With r2SCAN+rVV10, we obtain for Ge4Te3S [R-3m] a mass density of 5.43 g/cm^3 and a cohesive energy of the solid of 3.45 eV per atom. With r2SCAN meta-GGA, we obtain for HfGeO4 [I41/amd] a mass density of 7.52 g/cm^3, an energy relative to competing phases of 20 meV atom⁻¹ and a cohesive energy of the solid of 6.41 eV per atom. With r2SCAN meta-GGA, we obtain for cubic YSn$_3$ a mass density of 7.14 g/cm^3, an energy relative to competing phases of 82 meV atom⁻¹, a cohesive energy of the solid of 3.87 eV per atom and a N(E$_F$) of 0.60 per eV per atom. Calculations on Zr$_8$Ta$_3$SbO$_{26}$ [Pnc2, No. 30] with GGA-PBEsol yield a mass density of 7.41 g/cm^3 and an energy relative to competing phases of -7 meV atom⁻¹. When Al2O3 (phase not stated) is measured, the density is 3980 kg/m³ (ceramic, 99.5% Al2O3). When Al2O3 (rhombohedral, R-3c) is measured, the cohesive energy is 6.38 eV per atom (atomization enthalpy at 298 K, thermochemical cycle). Calculations on Al$_2$O$_3$ [Cmcm, No. 63] with r2SCAN meta-GGA yield a mass density of 3.12 g/cm^3 and a cohesive energy of the solid of 6.39 eV per atom. Calculations on SmY$_2$Ta$_3$O$_{12}$ [C2/c, No. 15] with r2SCAN meta-GGA yield a mass density of 7.87 g/cm^3 and an energy relative to competing phases of 6 meV atom⁻¹. Calculations on ZnAl2GeSb4 [I-42m] with r2SCAN+rVV10 yield a mass density of 4.92 g/cm^3, an energy relative to competing phases of 17 meV atom⁻¹ and a cohesive energy of the solid of 3.17 eV per atom. Calculations on HoRhGe$_2$ [Immm, No. 71] with r2SCAN meta-GGA yield a mass density of 9.24 g/cm^3, an energy relative to competing phases of -13 meV atom⁻¹ and a N(E$_F$) of 0.25 per eV per atom. Measurements on Mn3Si (Fm-3m) find a density of 6.6 g/cm³ (cubic). With r2SCAN meta-GGA, we obtain for Mn3Si [Fm-3m] a mass density of 7.12 g/cm^3, an energy relative to competing phases of 80 meV atom⁻¹, a cohesive energy of the solid of 3.79 eV per atom and a N(E$_F$) of 0.52 per eV per atom. With r2SCAN meta-GGA, we obtain for GdReCo [Imma, No. 74] a mass density of 12.75 g/cm^3, an energy relative to competing phases of 43 meV atom⁻¹, a cohesive energy of the solid of 5.49 eV per atom and a N(E$_F$) of 0.70 per eV per atom. Calculations on MgTe$_2$ [Pnnm, No. 58] with r2SCAN+rVV10 yield a mass density of 5.15 g/cm^3, an energy relative to competing phases of 45 meV atom⁻¹ and a cohesive energy of the solid of 2.94 eV per atom. With r2SCAN+rVV10, we obtain for Cs$_3$AsTe$_3$ [P2$_1$/c, No. 14] a mass density of 4.44 g/cm^3, an energy relative to competing phases of 21 meV atom⁻¹ and a cohesive energy of the solid of 2.77 eV per atom. With r2SCAN meta-GGA, we obtain for PtGeO$_4$ [I4$_1$md, No. 109] a mass density of 9.05 g/cm^3, an energy relative to competing phases of 0 meV atom⁻¹ and a cohesive energy of the solid of 4.67 eV per atom. With r2SCAN meta-GGA, we obtain for RbFeN$_2$ [Fd-3m, No. 227] a mass density of 4.53 g/cm^3, an energy relative to competing phases of 181 meV atom⁻¹, a cohesive energy of the solid of 3.75 eV per atom and a N(E$_F$) of 0.49 per eV per atom. With r2SCAN meta-GGA, we obtain for Ti$_2$BS [P6$_3$/mmc, No. 194] a mass density of 4.33 g/cm^3, an energy relative to competing phases of 61 meV atom⁻¹, a cohesive energy of the solid of 5.85 eV per atom and a N(E$_F$) of 0.53 per eV per atom. Measurements on PdSi (Pnma) find a density of 7.693 g/cm³ (MnP type, X-ray density). Calculations on MnP-type PdSi [Pnma, No. 62] with r2SCAN meta-GGA yield a mass density of 7.56 g/cm^3, a cohesive energy of the solid of 4.89 eV per atom and a N(E$_F$) of 0.249 per eV per atom. With r2SCAN+U, we obtain for CuTaO3 [C2/m] a mass density of 7.06 g/cm^3 and an energy relative to competing phases of 29 meV atom⁻¹. With r2SCAN meta-GGA, we obtain for BaB$_2$C$_{16}$ [C2/m, No. 12] a mass density of 2.28 g/cm^3, an energy relative to competing phases of 28 meV atom⁻¹, a cohesive energy of the solid of 7.26 eV per atom and a N(E$_F$) of 0.00 per eV per atom. With r2SCAN+U, we obtain for AgCuO2 [I41/a] a mass density of 7.26 g/cm^3 and an energy relative to competing phases of 53 meV atom⁻¹. Calculations on CuTiO$_3$ [Cc, No. 9] with r2SCAN+U yield a mass density of 5.14 g/cm^3 and an energy relative to competing phases of 76 meV atom⁻¹. With r2SCAN+rVV10, we obtain for V$_6$GeAs [Pm-3, No. 200] a mass density of 7.21 g/cm^3, an energy relative to competing phases of -5 meV atom⁻¹, a cohesive energy of the solid of 5.06 eV per atom and a N(E$_F$) of 0.97 per eV per atom. With r2SCAN meta-GGA, we obtain for Na3Mn6Ga2As6Te2 [P-3m1] a mass density of 4.45 g/cm^3, an energy relative to competing phases of 112 meV atom⁻¹, a cohesive energy of the solid of 3.14 eV per atom and a N(E$_F$) of 0.11 per eV per atom. Calculations on RuSiSe [P21/c] with r2SCAN+rVV10 yield a mass density of 7.06 g/cm^3, an energy relative to competing phases of 162 meV atom⁻¹ and a cohesive energy of the solid of 5.17 eV per atom. Calculations on Sc$_4$Pd [I4/mmm, No. 139] with r2SCAN+rVV10 yield a mass density of 4.31 g/cm^3, an energy relative to competing phases of 71 meV atom⁻¹, a cohesive energy of the solid of 4.58 eV per atom and a N(E$_F$) of 0.62 per eV per atom. Calculations on YAlB$_4$ [Cmmm, No. 65] with r2SCAN meta-GGA yield a mass density of 4.32 g/cm^3, an energy relative to competing phases of 15 meV atom⁻¹, a cohesive energy of the solid of 5.95 eV per atom and a N(E$_F$) of 0.12 per eV per atom. With r2SCAN meta-GGA, we obtain for Sc$_2$Os$_3$Ge [R-3m, No. 166] a mass density of 12.28 g/cm^3, an energy relative to competing phases of 174 meV atom⁻¹, a cohesive energy of the solid of 6.43 eV per atom and a N(E$_F$) of 0.82 per eV per atom. With r2SCAN meta-GGA, we obtain for Na$_5$Mg$_3$SbN [P4mm, No. 99] a mass density of 1.92 g/cm^3, an energy relative to competing phases of 158 meV atom⁻¹, a cohesive energy of the solid of 2.09 eV per atom and a N(E$_F$) of 0.26 per eV per atom. Calculations on Mg$_2$ZrAlB$_8$ [P6/mmm, No. 191] with r2SCAN meta-GGA yield a mass density of 3.70 g/cm^3, an energy relative to competing phases of 16 meV atom⁻¹, a cohesive energy of the solid of 5.57 eV per atom and a N(E$_F$) of 0.12 per eV per atom. Calculations on HfRu$_2$Ir$_2$Ga$_3$ [P-4m2, No. 115] with r2SCAN+rVV10 yield a mass density of 14.14 g/cm^3, an energy relative to competing phases of -17 meV atom⁻¹, a cohesive energy of the solid of 6.23 eV per atom and a N(E$_F$) of 0.19 per eV per atom. With r2SCAN meta-GGA, we obtain for SrMg$_3$Te$_4$ [P3m1, No. 156] a mass density of 3.95 g/cm^3, an energy relative to competing phases of 82 meV atom⁻¹ and a cohesive energy of the solid of 3.22 eV per atom. With r2SCAN+rVV10, we obtain for Ta$_{18}$Pt$_2$AlSb$_3$ [P-3, No. 147] a mass density of 15.81 g/cm^3, an energy relative to competing phases of 63 meV atom⁻¹, a cohesive energy of the solid of 7.50 eV per atom and a N(E$_F$) of 0.89 per eV per atom. Calculations on ScMgRuH$_6$ [F-43m, No. 216] with r2SCAN meta-GGA yield a mass density of 3.98 g/cm^3, a cohesive energy of the solid of 3.33 eV per atom and a N(E$_F$) of 0.317 per eV per atom.